DFT results

| crystal | system | functional | remark | result |
|---|---|---|---|---|
| second intermediate in the aqueous cleavage of the Si-Si bond of Si(OH)2-Si on an edge of a ten-atom cage cut from silicon and capped with H, as on a (100) face (a cluster model of silicon) by water (helped by H3PO4) | 3 further explicit waters, etchant at 1 mol/L, associative path; at this point: with the bond broken and a new group on the center | ωB97M-V/SMD//B3LYP-D4 | - | intrinsic atomic orbital partial charge on the central silicon atom 1.54 e; IAO-derived partial atomic charge on the Si being displaced -0.38 e |
| hydroxylated monoclinic HfO2(-111) surface (2.3 terminal OH/nm², 2.3 bridging OH/nm²) | surface Hf atom (bonded to 6 O, and to C and Zn of the adsorbate; 1.6 Å below the adsorbate-free surface's top heavy atom) beside intact adsorbed ZnMe2, coverage 0.76 per nm² | r²SCAN ΔSCF on r²SCAN+rVV10 geometries | its lab check passed, but had no case like this; less sure for a transition metal in a compound | ΔE_B(Hf 4f7/2) relative to the substrate line 0.18 eV; initial-state term of ΔE_B(Hf 4f7/2) relative to the substrate line 0.16 eV; final-state term of ΔE_B(Hf 4f7/2) relative to the substrate peak 0.02 eV |
| cubic yttrium oxide | Hf-Hf pair (Hf_Y–Hf_Y), charge 0, on the Y site with 6 O at 2.25 to 2.33 Å, atom: O with 1 Hf at 2.02 Å and 2 Y at 2.24 to 2.30 Å, 2.0 Å from the defect | r2SCAN | - | net Bader charge on O in the ground state -1.40 e; change in O Bader charge relative to the perfect crystal 0.07 e |
| Pt(111) with a quarter monolayer of O adsorbed at fcc hollows in a (2×2) pattern | surface Pt atom (bonded to H and 9 Pt; 1.1 Å below the adsorbate-free surface's top heavy atom) beside reacted pyridine (split into C5H4N (on O and Pt) and H (on Pt)), coverage 0.94 per nm² | r²SCAN on r²SCAN+rVV10 geometries | other products may be lower | Pt Bader charge (ground state) -0.01 e; QTAIM charge of Pt in the presence of the core hole, including the hole's charge 0.00 e |
| clean (001)-oriented C54 TiSi2 surface | C atom (bonded to H, 2 C and Hf, and to Ti of the surface) of intact adsorbed HfCp(NMe2)3, coverage 0.64 per nm² | PBEsol ΔSCF on r²SCAN+rVV10 geometries | its lab check passed, but had no case like this; the thin slab distorts; the surface is metastable, as it has a lower form; partly dissociated, with a bond stretched by over 18%; at best metastable, as a reacted form is lower | C 1s core-level binding energy relative to E_F (calibrated against one experimental peak) 284.49 eV |
| O vacancy complexed with NH near the o-HfO2(100)/a-SiO2 heterointerface | 0.7 Å into the orthorhombic HfO2 from interface 1 | TASK | one site in one model; a metastable level in HSE06; the passivant doesn't stay bonded at the defect; includes a wider rearrangement of the stack; its depth differs with its charge; the same calculation in HSE06 missed its lab check | trap energy above the o-HfO2 valence band maximum, +6/+5 transition 1.09 eV; trap energy above the o-HfO2 valence band maximum, +5/+4 transition 1.06 eV |
| interstitially incorporated Mo in amorphous Al3O3N | charge +4, mean over cells' lowest sites | r2SCAN | this method missed its lab check; a learned potential made the glass | d_NN of Mo 1.90 Å |
| aqueous-phase Si-N cleavage by HF + HCl in Si(NH2)(OH)2-NHSiH3 (SiN cluster model) | 3 further explicit waters, etchant at 1 mol/L, its parts already together, associative path | ωB97M-V/SMD//B3LYP-D4 | this method missed its lab check; probably overstates the barrier, as another protonated group would leave first; rough, as its top isn't a saddle; ωB97M-V's Si-N barriers are far below those from measured etch rates | gas-phase electronic component of the free-energy barrier at 25 °C 21.4 kJ/mol; implicit solvation term in ΔG‡ (25 °C) 24.8 kJ/mol; zero-point component ΔE_ZPE of the Gibbs activation energy at 25 °C -17.2 kJ/mol; thermal enthalpy component of the free energy barrier at 25 °C 2.1 kJ/mol; entropic contribution (−TΔS‡) to the Gibbs free energy of activation at 25 °C -6.5 kJ/mol |